{"compound": "MoFe₃", "space_group": "#139", "method": "PBEsol", "remark": "doubtful", "mean density of states in a window of roughly ±0.2 eV centred on E_F [states/eV per atom]": 1.128, "average Fermi velocity [10⁵ m/s]": 2.990, "spin polarization near the Fermi level [%]": -19.41, "G_Hill [GPa]": 130.7, "Young's modulus (Voigt–Reuss–Hill average) [GPa]": 334.6, "C11 [GPa]": 355.3}
{"compound": "TaAu", "space_group": "#11", "system": "at the lattice parameters of VAu", "method": "PBEsol", "remark": "doubtful", "mean density of states in a window of roughly ±0.2 eV centred on E_F [states/eV per atom]": 0.715}
{"compound": "NbZn2Ga", "space_group": "P4/mmm", "system": "-2.25% uniaxial strain along [100]", "method": "BEEF-vdW", "mean density of states in a window of roughly ±0.2 eV centred on E_F [states/eV per atom]": 0.228, "average Fermi velocity [10⁵ m/s]": 7.005, "strain energy per atom [meV atom⁻¹]": 4.631, "uniaxial stress (tension positive) [GPa]": -3.893}
{"compound": "NiAs-type ScTe", "space_group": "P63/mmc", "method": "HSE06", "mean density of states in a window of roughly ±0.2 eV centred on E_F [states/eV per atom]": 0.517}
{"compound": "Ta5Ru3", "space_group": "P4/mmm", "method": "TASK", "remark": "doubtful: the average over energy may be far from the value at the Fermi level itself, and can even change the other way", "mean density of states in a window of roughly ±0.2 eV centred on E_F [states/eV per atom]": 1.006}
{"compound": "Sc₂PBi", "space_group": "#194", "method": "HISS", "mean density of states in a window of roughly ±0.2 eV centred on E_F [states/eV per atom]": 0.184}
{"compound": "MgZr₃", "space_group": "#25", "method": "MS1", "remark": "doubtful: the average over energy may be far from the value at the Fermi level itself, and can even change the other way", "mean density of states in a window of roughly ±0.2 eV centred on E_F [states/eV per atom]": 1.103}
{"compound": "Sc₄PAsBi₂", "space_group": "#10", "system": "under an applied pressure of 1.5 GPa", "method": "HSE06", "mean density of states in a window of roughly ±0.2 eV centred on E_F [states/eV per atom]": 0.153}
{"compound": "La₂Ru₄ZnSn₃", "space_group": "#115", "system": "at the lattice parameters of La₂Ru₄ZnGe₃", "method": "PBEsol", "mean density of states in a window of roughly ±0.2 eV centred on E_F [states/eV per atom]": 0.502}
{"compound": "SrCd2Sn2", "space_group": "I4/mmm", "system": "on the lattice of SrCd2Ge2", "method": "MS-B86bl", "mean density of states in a window of roughly ±0.2 eV centred on E_F [states/eV per atom]": 0.388}
{"compound": "ZrWN2", "space_group": "P-6m2", "method": "vdW-DF3-opt1", "mean density of states in a window of roughly ±0.2 eV centred on E_F [states/eV per atom]": 0.397, "average Fermi velocity [10⁵ m/s]": 5.834}
{"compound": "WMo₂", "space_group": "#2", "system": "+3% biaxial strain parallel to (010)", "method": "r2SCAN", "mean density of states in a window of roughly ±0.2 eV centred on E_F [states/eV per atom]": 0.540, "strain energy per atom [meV atom⁻¹]": 40.79, "average in-plane stress (tensile positive) [GPa]": 13.18}